First-principles data

orthorhombic AlNiScO4 (Imma, No. 74) by r2SCAN+rVV10 (remark: not the ground state) → highest spin moment of any atom 1.665 μ_B
monoclinic Ni5LiCs4S8 (Cm, No. 8), dopants far apart by r2SCAN → highest spin moment of any atom 0.290 μ_B, pair binding energy (negative = bound) -0.036 eV
tetragonal iron(III) fluoride (I4_1/amd, No. 141), iron-site cobalt, sublattice concentration 1/8 by GAM → highest spin moment of any atom 4.167 μ_B
trigonal Cu2TiF8 (P-3m1, No. 164) by r2SCAN → highest spin moment of any atom 0.829 μ_B
GaMn3, (10-10)-oriented film, with a thickness of about 9 Å by HSE06 (remark: not the ground state) → highest spin moment of any atom 3.945 μ_B
Cs2FeNiC6N6 (Fm-3m) by TASK → highest spin moment of any atom 1.711 μ_B
orthorhombic MnZn2PN4 (Fmm2, No. 42) by LDA → highest spin moment of any atom 3.546 μ_B
rhombohedral PtPbNi2O6 (R3, No. 146) by HSE06 → highest spin moment of any atom 1.689 μ_B
monoclinic CuRaB2O5 (C2, No. 5) by LMBJ → highest spin moment of any atom 0.803 μ_B
orthorhombic CoUO4 (Imma, No. 74) by r2SCAN → highest spin moment of any atom 2.481 μ_B
double perovskite barium dysprosium niobate by AM05+U+SOC → highest spin moment of any atom 4.853 μ_B, magnitude of the largest atomic orbital magnetic moment 2.863 μ_B
beta-CuCNS (R3m), Hf substituting for Cu, 1 in 8 by PBEsol (remark: doubtful: two programs disagree under PBEsol) → highest spin moment of any atom 0.996 μ_B